Calculated properties

intermetallic Co2Pd5Ni5 in C2/m was studied in r2SCAN+rVV10, where its magnetic moment per atom equals 0.80 μ_B/atom.

Within HSE06+D3(BJ), C18H16S2 in P21/c (at 4.5 GPa) (remark: doubtful) is found to have an average electron effective mass of 2.42 m₀.

Within MACE-MPA-0+D3(BJ) (machine-learned potential), Pb2Nd2ZnW2O12 in R-3 is found to have a mean atomic volume of 13.2 Å³ per atom.

intermetallic Sc4Co2Sn5 in C2/m was studied in DFT-HSE06, where its density of states within about 0.4 eV of the Fermi energy equals 0.409 states/eV per atom.